First-principles data

Formula	Space group	Functional	Centre of the most intense infrared absorption band [cm^-1]	Infrared intensity IIR of the strongest IR-active phonon [km/mol]	Total infrared intensity [km/mol]	Highest infrared-active longitudinal optical mode frequency [cm^-1]
rhombohedral BaNi2V2O8 (barium nickel vanadate)	R-3	PBEsol+U	728	5286	9261	945
cubic Li3GaN2 (lithium gallium nitride)	Ia-3	r2SCAN	464	1583	4099	765
monoclinic Ca4LaO(BO3)3 (lanthanum calcium oxoborate)	Cm	r2SCAN	1248	2971	13645	1354
Ag3AuSe2	I4132	r2SCAN	104	443	683	214
monoclinic SrGeRuO5	C2/c	r2SCAN and HSE06	620	5607	10616	867
alpha-germanium(II) telluride	-	r2SCAN+rVV10 and r2SCAN	98	1307	1498	169
tetragonal Sc2Ba3O5F2	I4/mmm	r2SCAN	305	4115	9178	747
orthorhombic DyGaO3 (dysprosium orthogallate)	Pnma	r2SCAN	318	926	3893	657
tetragonal Mg3GeTe4	I-42m	r2SCAN+rVV10 and r2SCAN	246	568	1972	280
orthorhombic Sc2CaS4	Cmcm	r2SCAN	225	1435	5395	407
tetragonal Ti2Sc2O5Se2	I4/mmm	r2SCAN	244	5766	20425	1018
1T-zirconium disulphide	-	r2SCAN+rVV10 and r2SCAN	163	2357	2459	350
Na3Ca3AlSb4	P63mc	r2SCAN+rVV10 and r2SCAN	145	930	2687	325
monoclinic LiInMo2O8 (lithium indium double molybdate)	C2/c	r2SCAN	546	1508	11530	972
orthorhombic NiLiAsO4	Pnma	r2SCAN+U and HSE06	755	491	3459	908
β-tungsten(VI) chloride	-	r2SCAN+rVV10 and r2SCAN	341	874	1765	407